Computed values

Formula & Symmetry & Functional & Result \\
\hline
trigonal TiMoP2 & P-3m1, trigonal & SOGGA & density of states within about 0.2 eV of the Fermi level 0.434 states/eV per atom; mean Fermi velocity 3.218 10⁵ m/s \\
rhombohedral Cu2Zn3 & R-3m, rhombohedral & vdW-DF-C09 & density of states within about 0.2 eV of the Fermi level 0.209 states/eV per atom \\